Crystal & Symmetry & Method & Mean distance from the Be site to its 4 nearest neighbours [Å] \\
\hline
BeCd2Se3 & Cc & r²SCAN & 2.265 \\
BeCd₂Te₃ & Cc, no. 9 & GGA-PBEsol & 2.451 \\
Be2Zn3CdSe2Te4 & C2 & r²SCAN & 2.420 \\
BeCd₃S₂Te₂ & Cm, no. 8 & r²SCAN & 2.324 \\
BeZn₃Te₄ & Pm, no. 6 & r²SCAN & 2.498 \\
Be2Cd2SeS3 & Pm & r²SCAN & 2.197 \\